DFT results

Task: estimate the r2SCAN+rVV10 result for SO₂ on the Si(100)-(2×1):Cl surface, one Cl on every dimer atom (coverage 0.85 per nm², reacted: 1 of its O on 1 Si, its S on 1 Si, inserted into a surface bond, and in the surface 1 Si-Si bond opened) (remark: not checked against measurements; other products may be lower).
Answer: energy of reactive adsorption from the gas phase, negative for exothermic adsorption -0.33 eV

Task: estimate the rev-vdW-DF2//r2SCAN+rVV10 result for InMe3 adsorbed on amorphous SiO2 with 4.1 Si-CH3 per nm² (coverage 0.69 per nm², reacted: split into InC2H6 (on O) and CH3 (on Si), 1 In-C bond opened) (remark: not checked against measurements; one small patch, and a learned potential made the glass; other products may be lower).
Answer: energy of reactive adsorption from the gas phase, negative for exothermic adsorption -1.48 eV

Q: What does HSE06-D3//r2SCAN+rVV10 give for Ta(NtBu)(NEt2)3 adsorbed on amorphous HfO2 with 6.7 OH per nm² (coverage 0.42 per nm², reacted: TaC16H40N4 (with H from the surface, on O)) (remark: not checked against measurements; one small patch, and a learned potential made the glass; other products may be lower)?
A: The energy of reactive adsorption from the gas phase, negative for exothermic adsorption is -2.03 eV.

Task: estimate the ωB97M-V//r2SCAN+rVV10 result for HCl adsorbed on bare amorphous Al2O3 (coverage 0.90 per nm², reacted: split into Cl (on Al) and H (on O), 1 Cl-H bond opened) (remark: not checked against measurements; one small patch, and a learned potential made the glass; other products may be lower).
Answer: energy of reactive adsorption from the gas phase, negative for exothermic adsorption -2.34 eV